## amorphous InGaZnO4 of low density (5.24 g/cm³), In atom (bonded to 5 O; 3.12 Å from the defect) at an O vacancy (charge +2; the missing O was bonded to 1 In, 1 Ga and 1 Zn; nearest metals In at 2.5 Å, Zn at 2.7 Å, Ga at 2.8 Å, Zn at 3.0 Å and In at 3.1 Å)
HSE06 on r2SCAN geometries results
remark: such values missed their lab check, which had only other elements; a learned potential made the glass
QCC C_Q for In-115: 183 MHz